Calculated properties

[ωB97M-V/SMD//B3LYP-D4] In-O bond breaking by H₃PO₄(aq) in In₂O₃ modeled as an In(OH)₂(H₂O)-OIn(OH)₂(H₂O) cluster, pathway with the entering group first bound to the metal, at 1 M etchant with 3 more explicit waters (remark: this method missed its lab check; the change with temperature is unreliable; the metal has fewer neighbors than in many solids, so may react far more easily than its film; the metal may hold too few waters; ωB97M-V's barriers on metals are below measured ones; forms with a further bridge, which can be much lower, were left out): activation free energy at 80 °C (largest rise from the reactants or any earlier minimum) = 46.6 kJ/mol, log10 of the Eyring rate constant per bond (s⁻¹) at 80 °C and 1 M etchant = 6.0, activation free energy at 160 °C (largest rise from the reactants or any earlier minimum) = 47.4 kJ/mol, log10 of the Eyring rate constant per bond (s⁻¹) at 160 °C and 1 M etchant = 7.2
[r²SCAN] cubic AlMo₃ (Pm3̄n, #223), vacancy-mediated Pd diffusion, substituting for Mo, as a complex with a vacant Mo site (remark: this method missed its lab check; an upper bound): diffusion activation energy at constant vacancy concentration = 2.45 eV
[rev-vdW-DF2] bare CoSi2(111), ending in a Si-Co-Si trilayer, ordered monolayer of the thiol C18H38S (R-SH → RS* + ½ H2, R = octadecyl), 2-molecule cell, 3.28 molecules/nm² (remark: not checked against measurements): reaction energy per molecule relative to the uncoated surface and gas-phase molecules (negative = favorable) = -2.92 eV, grafting energy per unit area from the vapour onto the ungrafted surface (negative = favourable) = -9.6 eV/nm², bare-surface work function Φ_0 = 5.32 eV
[PW6B95-D3(BJ)//ωB97X-D3(BJ)] gas-phase abstraction Ru(EtCp)(dmpd) + F → Ru(CH3C(CH2)CHC(CH2)CH2)(EtCp) + HF, dmpd: 2,4-dimethylpentadienyl (remark: the same calculation in ωB97M-V missed its lab check on transition metals' reaction enthalpies): enthalpy change from reactants to products at 298 K = -159.6 kJ/mol
[RPBE//rev-vdW-DF2] MoO2I2 adsorbed on Mo(321) precovered with 7.2 CO per nm², 1.11 nm² cell (remark: the same calculation in rev-vdW-DF2 missed its lab check on clean surfaces; the layer rearranges into a higher form than its reference, and a lower one may exist; it may split as it lands): adsorption energy E_ads (negative = bound) = -2.16 eV, change in E_ads with respect to the pristine surface (positive = less strongly bound) = 2.64 eV
[r²SCAN] O on C's site near the interface of nitrided SiO2 on the polar faces of 4H-SiC, 0.9 Å into the 4H-SiC from interface 1, the Si face, (0001), of 4H-SiC against nitrided SiO2 (remark: one site in one model; shallow levels aren't counted): q(E_F = E_VBM), 4H-SiC = 2 e, stable charge q for a Fermi energy at the 4H-SiC conduction-band edge = 0.00 e
[r²SCAN+rVV10] α-cristobalite SiO2(101) with 4.9 OCH3 per nm², C atom (in C6H6N; bonded to 2 C and N) of reacted aniline (split into C7H9N (with CH3 from the slab, with no bond to the surface) and H (on O)), coverage 0.61 per nm² (remark: other products may be lower): d_C-C = 1.40 Å, C–N bond length = 1.40 Å, z coordinate relative to the highest non-hydrogen atom of the slab without adsorbate = 1.8 Å
[r²SCAN+rVV10] clean Si(001)-2×1, with its top layer of Ge, reaction Al (second layer) + Ge (top layer) → Al (top layer) + Ge (second layer) (direct exchange between the top two layers; the two bonded atoms swap places directly, with no adatom or vacancy to help), 2.36 nm² cell (remark: the reference surface relaxed to a lower form): zero-point vibrational energy correction to the barrier height = -0.04 eV
[r²SCAN] amorphous In-Ga-Zn oxide (In:Ga:Zn = 5:1:6), In atom (bonded to 6 O; 3.55 Å from the defect) at an O vacancy with one H 2.4 Å away (charge -1; as H on metal; the missing O was bonded to 1 In and 2 Zn; the metals nearest to the vacant site are Zn at 1.5 Å, Zn at 1.6 Å, In at 2.4 Å, Zn at 2.8 Å and Zn at 2.9 Å) (remark: not checked against measurements; a learned potential made the glass; it may ionize in a larger cell; metals trap two of the electrons, and in HSE06 such forms are almost never as stable as charge +1; without the cell's charged background, about 0.2 eV higher per unit of positive charge; with the core hole its sign may differ): ΔE_B(In 1s, initial state) with respect to the pristine-film In average = -0.10 eV, In 1s BE shift (initial state only, same atom, defective minus pristine) = 0.02 eV
[r²SCAN] 4H-SiC, Sc–P complex (Sc_Si–P_Si), 4H polytype, charge +1, C1 symmetry, local vibrational mode: the only one, mostly of atoms other than the defect's P, in a phonon gap (remark: its lab check passed, but had no case like this): ν_harm = 674 cm⁻¹, wavenumber ν̃ in the harmonic approximation (C-13 rather than C-12 at a site 1.75 Å away from the defect's P) = 658 cm⁻¹
[RPBE] C diffusion along the (10-13)[1-210] symmetric tilt grain boundary in hcp Ru (remark: the same calculation in r2SCAN missed its lab check): segregation energy from the Ru lattice interior, most stable bulk site as reference (negative = stable segregation) = -1.19 eV
[r²SCAN] amorphous indium gallium oxide with an atomic In:Ga ratio of 1:2, O atom (bonded to 1 In and 3 Ga; 3.52 Å from the defect) at an O vacancy (charge 0; the missing O was bonded to 2 Ga; nearest metals Ga at 1.6 Å, Ga at 1.7 Å, Ga at 2.6 Å, In at 3.3 Å and In at 3.5 Å) (remark: not checked against measurements; a learned potential made the glass; with the core hole its sign may differ): ΔE_B(O 1s, initial state) with respect to the pristine-film O average = 0.57 eV, O 1s BE shift (initial state only, same atom, defective minus pristine) = -0.14 eV